r²SCAN predicts that Pd7Cu (Fm-3m) has a bulk modulus B of 182 GPa. SevenNet-0 (machine-learned potential) predicts that CsScZnF$_6$ (#149) has a bulk modulus B of 28 GPa. SevenNet-l3i5 (machine-learned potential) gives Mg$_2$ZrCu (#123) a bulk modulus B of 67 GPa. HISS predicts that CaGaAsO (#186) has a bulk modulus B of 71 GPa.